Calculated properties

Calculations on Hf4RuAlC2 in P-6m2 with DFT (r2SCAN) yield a theoretical density of 11.36 g/cm³, a mean nearest-neighbour distance of 2.418 angstrom, an a-axis length of 3.229 angstrom, a unit cell dimension c of 14.02 angstrom and a ⟨d_NN⟩ (Hf site, 3-fold coordination) of 2.278 angstrom.

Calculations on CsMnSe2 in I-4m2 with DFT (r2SCAN) yield a theoretical density of 4.692 g/cm³, a mean nearest-neighbour distance of 2.770 angstrom, an a-axis length of 4.038 angstrom, a unit cell dimension c of 15.01 angstrom and a ⟨d_NN⟩ (Cs site, 8-fold coordination) of 3.693 angstrom.

Calculations on Ta₄GaGeC₂ in P6̄m2 with DFT (r2SCAN) yield a theoretical density of 13.04 g/cm³, a mean nearest-neighbour distance of 2.327 angstrom, an a-axis length of 3.187 angstrom, a unit cell dimension c of 12.89 angstrom and a ⟨d_NN⟩ (Ge site, 12-fold coordination) of 2.940 angstrom.

Calculations on Zr₃Ir₂AgAl₃ in P6̄2m with DFT (r2SCAN) yield a theoretical density of 8.819 g/cm³, a mean nearest-neighbour distance of 2.707 angstrom, an a-axis length of 7.325 angstrom, a unit cell dimension c of 3.432 angstrom and a ⟨d_NN⟩ (Ag site, 6-fold coordination) of 2.636 angstrom.